DFT results

Q: What does ωB97M-V//ωB97X-D3(BJ) give for the gas-phase dissociative ionization e⁻ + ZnMe(NEt2) → ZnMe + NEt2⁺ (rearranged) + 2 e⁻ (remark: not checked against measurements)?
A: The thermodynamic energy threshold E_thr at 0 K is 8.15 eV.

Task: estimate the rev-vdW-DF2 result for TiNBr3* dissociation to TiNBr2* + Br* on the TiN(100) surface exposing both N and Ti (remark: this method missed its lab check).
Answer: intrinsic activation energy of the surface step, from the adsorbed reactant 0.47 eV

Task: estimate the DD-RSH-CAM result for a substitutional Rh impurity at the Hf site in m-HfO2.
Answer: nearest-neighbour Rh–O distance, charge state -1 1.95 angstrom, off-center displacement of Rh (charge state -1) 0.29 angstrom, nearest-neighbour Rh–O distance, charge state -2 1.99 angstrom, off-center displacement of Rh (charge state -2) 0.32 angstrom, nearest-neighbour Rh–O distance, charge state -3 1.98 angstrom and off-center displacement of Rh (charge state -3) 0.88 angstrom

Task: estimate the B2GP-PLYP-D3(BJ)//ωB97X-D3(BJ) result for the gas-phase dissociative ionization e⁻ + SnH2(NHMe2) → SnH(NHMe2) + H⁺ + 2 e⁻ (remark: not checked against measurements).
Answer: thermodynamic energy threshold E_thr at 0 K 16.26 eV

Q: What does HSE06 ΔSCF on r2SCAN geometries give for an O atom (neighbours Ga at 1.81 Å (which has 4 O), In at 2.01 Å (4 O), Zn at 2.02 Å (4 O); 1.88 Å from the defect) at an O vacancy (charge +2; the missing O was bonded to 2 In, 1 Ga and 1 Zn; nearest metals Ga at 2.1 Å, Zn at 2.4 Å, In at 2.4 Å, In at 2.6 Å and Ga at 3.2 Å) in non-crystalline In–Ga–Zn oxide with [In]:[Ga]:[Zn] = 2:1:2 (remark: not checked against measurements; a learned potential made the glass; without the cell's charged background, about 0.2 eV higher per unit of positive charge)?
A: The O 1s core-level binding energy shift relative to the O average in the defect-free film is 0.92 eV.

Task: estimate the r2SCAN meta-GGA result for interstitial F in amorphous In-Ga-Zn-O with an In:Ga:Zn atomic ratio of 2:1:1 (at a site where it rests at charge -1 as a fluoride ion, with F bonded to Ga at 2.10 Å, In at 2.22 Å, Zn at 2.26 Å, Fermi level at the conduction band minimum, against ½F2) (remark: a learned potential made the glass; not checked against measurements; one site in one model).
Answer: formation energy of the defect in the -1 charge state -3.24 eV

Q: What does PBE0-D3(BJ)//ωB97X-D3(BJ) give for gaseous Mo(acac) (name: (acetylacetonato)molybdenum) (remark: the quartet is spin-contaminated, so the true gap may differ much; a ground state's spin is unsure)?
A: The electronic energy gap (quartet minus sextet) is -0.04 eV.

Task: estimate the r2SCAN+rVV10 result for antimony-doped tetragonal ZrO2 (space group P42/nmc) with Sb on 6.25% of its cation sites and compensating vacancies on 1.56% of its O sites (σ = 0, single SQS configuration, Zr30Sb2O63) (remark: not checked against measurements; the tetragonal cell is distorted, and is tetragonal only on average).
Answer: B_H 176 GPa and shear modulus G (VRH) 64 GPa

Task: estimate the r2SCAN on r2SCAN+rVV10 geometries result for the reaction Si-F + HCl → Si-Cl + HF of one molecule with one Si-F bond in FSG (SiOF) with 7 at.% F (modeled as Si36F8O68) (at one 1.58 Å bond selected for a low transition-state energy, attacked Si coordinated by F (1.58 Å) and three O (1.60, 1.61 and 1.61 Å), leaving F by 1 Si) (remark: the same calculation in r2SCAN+rVV10 missed its lab check on reaction energies; the glass is a bond-switching model).
Answer: energy change on reaction (starting from the free gas and the empty glass, by-product lost to the gas phase, negative if energetically favoured) 0.67 eV

Q: What does r2SCAN meta-GGA give for an O atom (neighbours Ga at 1.85 Å (which has 4 O), Zn at 1.99 Å (4 O), In at 2.10 Å (5 O); 2.66 Å from the defect) at an O vacancy (charge 0; the missing O was bonded to 1 In, 1 Ga and 2 Zn; nearest metals Ga at 1.5 Å, Zn at 1.5 Å, Zn at 2.3 Å, In at 2.7 Å and Ga at 3.4 Å) in non-crystalline In–Ga–Zn oxide with [In]:[Ga]:[Zn] = 1:3:2 (remark: not checked against measurements; a learned potential made the glass; with the core hole its sign may differ)?
A: The ΔE_B(O 1s, initial state) with respect to the pristine-film O average is -0.02 eV and the O 1s BE shift (initial state only, same atom, defective minus pristine) is 0.42 eV.

Q: What does r2SCAN on PBEsol geometries give for W lattice sites left vacant at random in hexagonal WC in #187 (W-site fraction 24%, overall site fraction 11.8/100) (remark: some light atoms bonded to each other; not fully relaxed)?
A: The Fermi-level DOS per atom is 0.29 states/(eV atom).

Q: What does PBEsol (partly with r2SCAN force constants) + 3- and 4-phonon and isotope scattering give for InN (remark: not checked against measurements; the host's gap nearly or wholly closes in this functional)?
A: The average phonon scattering rate at 0.5 THz and 300 K is 1.7 ns⁻¹, the average phonon scattering rate at 1 THz and 300 K is 3.0 ns⁻¹, the average phonon scattering rate at 1.5 THz and 300 K is 5.5 ns⁻¹, the average phonon scattering rate at 2 THz and 300 K is 11 ns⁻¹, the average phonon scattering rate at 3 THz and 300 K is 37 ns⁻¹ and the average phonon scattering rate at 4 THz and 300 K is 23 ns⁻¹.

Q: What does CCSD(T)//ωB97X-D3(BJ) give for gaseous Ag(CNMe) (name: (methyl isocyanide)silver) (remark: not checked against measurements)?
A: The vertical ionization energy is 5.69 eV, the adiabatic IP is 5.42 eV, the vertical electron affinity (VEA) is 0.25 eV, the EA_ad (anion is a loosely bound fragment complex) is 1.48 eV and the vertical detachment energy (VDE) of the anion as a loosely bound fragment complex is 1.74 eV.

Task: estimate the r2SCAN-D4/SMD//B3LYP-D4 result for hydrolytic cleavage of the silicon–carbon bond in Si(OH)3-CH2SiH3 (a molecular model for SiC or SiCO) by H3O⁺ in aqueous acid (2 extra explicit H2O, [etchant] = 1 M, dissociative mechanism) (remark: this method missed its lab check; the change with temperature is unreliable; probably too high, as the hydronium must stay beside the bond).
Answer: log10 of the pseudo-first-order Eyring rate constant per bond in s⁻¹ at 80 °C and 1 mol/L etchant -8.6 and log10 of the pseudo-first-order Eyring rate constant per bond in s⁻¹ at 160 °C and 1 mol/L etchant -6.3

Q: What does optB88-vdW//rev-vdW-DF2 give for Ir–CH3C(O)CC(CH3)O bond cleavage in Ir(CH3C(O)CC(CH3)O)(C2H4)2*, yielding Ir(C2H4)2* and CH3C(O)CC(CH3)O*, on Ir(211) (remark: this method puts whole depositions too far uphill)?
A: The ΔE_r (each adsorbed species calculated separately) is -0.99 eV.

Task: estimate the harmonic transition-state theory on rev-vdW-DF2 result for H atom transfer from adsorbed CH3NCH2 to the Si-terminated NiSi2(111) surface, leaving CH2NCH2* (remark: this method missed its lab check on barriers).
Answer: log₁₀ of the forward rate constant k_f (s⁻¹) at 200 °C 5.2, log₁₀ of the forward rate constant k_f (s⁻¹) at 300 °C 6.4, log₁₀ of the forward rate constant k_f (s⁻¹) at 400 °C 7.3, base-10 logarithm of the per-site reverse rate constant in s⁻¹ at 300 °C and unit coverages 8.1 and log10 of the reactive uptake coefficient per gas-surface collision at T = 300 °C -0.2

Task: estimate the PBE0-D3(BJ)//ωB97X-D3(BJ) result for the gas-phase dissociation i-C3F7I → CF3CICF3 + F (parent molecule: heptafluoro-2-iodopropane) (remark: not checked against measurements).
Answer: D_0 4.25 eV

Task: estimate the HSE06 on r2SCAN geometries result for an O atom (bonded to 3 Ga; 3.69 Å from the defect) (the lower in coupling of 2 such) at interstitial H (charge -1; as H on metal; nearest metals Ga at 1.5 Å, Ga at 2.9 Å, Ga at 2.9 Å, Ga at 3.0 Å and Ga at 3.3 Å) in amorphous Ga2O3 (remark: such values missed their lab check; a learned potential made the glass; usually not the lowest form at this charge).
Answer: ¹⁷O quadrupolar coupling constant C_Q 5.23 MHz

Q: What does r2SCAN+rVV10 give for Pca2₁ ZrO2 with 6.25% Ce on the cation sites ((111)-oriented film at -1% epitaxial strain, biaxial, one Zr30Ce2O64 special quasirandom structure, uniform switching through the Pbcm phase, oxygen ions passing through the cation planes) (remark: this method missed its lab check; real films switch at far lower fields)?
A: The intrinsic coercive field from the maximum slope of the switching path, forward is 13.1 MV/cm and the intrinsic coercive field from the maximum slope of the switching path, backward is 12.9 MV/cm.

Q: What does RPBE//rev-vdW-DF2 give for SiFI3 adsorbed on the (110) facet of tetragonal-phase MoSi2 terminated by molybdenum and silicon (remark: the same calculation in rev-vdW-DF2 missed its lab check on binding energies)?
A: The harmonic Gibbs free energy of adsorption at 10 Pa and 200 °C is -0.09 eV, the harmonic Gibbs free energy of adsorption at 10 Pa and 300 °C is 0.18 eV and the harmonic Gibbs free energy of adsorption at 10 Pa and 400 °C is 0.45 eV.

Q: What does PBEsol on r2SCAN geometries give for an extra Rh atom in amorphous Ru80P20 (relaxed from the largest voids, mean over sites) (remark: not checked against measurements; a learned potential made the glass)?
A: The insertion energy relative to bulk Rh is 0.37 eV.

Q: What does DLPNO-CCSD(T)/CBS//B3LYP-D4 plus ωB97M-V/SMD solvation give for the aqueous oxidation of the Si-Si bond of Si(SiH3)2(OH)-SiH3 (a cluster model of silicon) by H2O2 (1 further explicit water, etchant at 1 mol/L, an alternative to the lowest path found, one-step oxidation) (remark: this method missed its lab check)?
A: The activation free energy at 25 °C (largest rise from the reactants or any earlier minimum) is 118.1 kJ mol⁻¹.

Task: estimate the CCSD(T)//ωB97X-D3(BJ) result for the gas-phase dissociative ionization e⁻ + IrCp(C2H4) → IrCp + C2H4⁺ + 2 e⁻ (remark: not checked against measurements).
Answer: thermodynamic energy threshold E_thr at 0 K 13.44 eV

Q: What does ωB97M-V//ωB97X-D3(BJ) give for gaseous TaHCl2⁺ (cation of: dichlorohydridotantalum)?
A: The multiplicity of the electronic ground state is 2.

Q: What does HSE06-D3(BJ)//r2SCAN+rVV10 with a CCSD(T) cluster correction give for the etch step (*O)3Si(SH) + HF(g) → (*O)3SiF + H2S(g) (HF replacing SH) on α-cristobalite SiO2(101) with 4.9 single silanols per nm² (1.63 nm² cell) (remark: r2SCAN+rVV10 missed its lab check on barriers)?
A: The intrinsic activation barrier (referenced to the adsorbed reactants) is 1.67 eV, the E(TS) − E(separated reactants) is 1.26 eV and the backward activation energy E_a,b (adsorbed products as reference) is 2.29 eV.

Q: What does DD-PBE0 on HSE06 geometries give for a N antisite on the Al site in AlN (charge +3, spin 1/2, about Cs symmetry, nucleus: Al with 4 N at 1.86 to 1.89 Å, 1.88 Å from the atom with the most spin, mean of 2 alike)?
A: The ²⁷Al quadrupolar coupling constant is -4.19 MHz and the net spin within the atom's Voronoi cell is 0.001 electrons.

Task: estimate the harmonic transition-state theory on rev-vdW-DF2 result for the reaction BH3* → BH2* + H* on W(110) (remark: this method missed its lab check on barriers).
Answer: log₁₀ of the forward rate constant k_f (s⁻¹) at 200 °C 10.0, log₁₀ of the forward rate constant k_f (s⁻¹) at 300 °C 10.7, log₁₀ of the forward rate constant k_f (s⁻¹) at 400 °C 11.2, base-10 logarithm of the per-site reverse rate constant in s⁻¹ at 300 °C and unit coverages 7.6 and log10 of the reactive uptake coefficient per gas-surface collision at T = 300 °C 0.0

When Mo (bcc, Im-3m) is measured, the work function is 4.6 eV.
Q: What does DFT (PBEsol) give for the (701) cubic Mo surface in #229 (non-reconstructed, misoriented from the (100) plane) (remark: not checked against measurements)?
A: The E_vac − E_F is 3.95 eV.

Q: What does PBE0-D3(BJ)//ωB97X-D3(BJ) give for the gas-phase dissociation MoO(acac) → MoO + acac (acac: acetylacetonato) (remark: not checked against measurements; a ground state's spin is unsure)?
A: The D_0 is 4.99 eV.

Q: What does r2SCAN meta-GGA give for an O atom (bonded to 2 In, 1 Ga and 1 Zn; 3.43 Å from the defect) at an O vacancy (charge +2; the missing O was bonded to 2 In and 2 Zn; nearest metals Zn at 2.0 Å, In at 2.4 Å, In at 2.4 Å, Zn at 3.0 Å and Ga at 3.4 Å) in non-crystalline In–Ga–Zn oxide with [In]:[Ga]:[Zn] = 1:1:2 (remark: such values missed their lab check; a learned potential made the glass; includes a lasting rearrangement of the glass)?
A: The ¹⁷O quadrupolar coupling constant C_Q is 2.54 MHz and the EFG asymmetry parameter η is 0.78.

Q: What does DFT-LDA give for perovskite SrTiO3 with 1 Ti replaced by Mg and 2 Sr by La in a supercell of 4 formula units (stress-free P1 cell, most stable ordering found, pseudocubic frame with a ≤ b ≤ c, single-domain state at 0 K, strain held fixed) (remark: the same calculation in r2SCAN+rVV10 missed its lab check; the cell is polar, so this may be a frozen ferroelectric's response; omits the quantum motion that keeps real SrTiO3 non-polar)?
A: The c-axis relative permittivity between −1 and +1 MV/cm is 86.6, the field-induced polarisation along c at 1 MV/cm, stiffer sense is 7.29 μC/cm2, the energy-storage density W at E = 1 MV/cm (E ∥ c, stiffer polarity) is 3.39 J/cm³, the ΔP_c at 1 MV/cm (E ∥ c, softer sense) is 7.87 μC/cm2 and the energy stored per unit volume at 1 MV/cm with the field along c in the more easily polarised sense is 3.75 J/cm³.

Q: What does transition-state theory on HSE06-D3(BJ)//r2SCAN+rVV10 give for the reaction Mo(CO)6 → Mo(CO)5* + CO at a full inhibitor layer of HCOOH (bound by HCOOH + OH* → CHO2* + H2O; 4.5 per nm²), less one molecule per cell, on amorphous Al2O3 with 7.2 OH per nm² (1.11 nm² cell, gas at 10 Pa) (remark: not checked against measurements; one patch of a glass that a learned potential made; the slab has a lower form; with estimated vibrations)?
A: The log10(r_net / s⁻¹) per site at 150 °C, competing reactions neglected is -8.9, the log10(r_net / s⁻¹) per site at 250 °C, competing reactions neglected is -7.1 and the log10(r_net / s⁻¹) per site at 350 °C, competing reactions neglected is -5.9.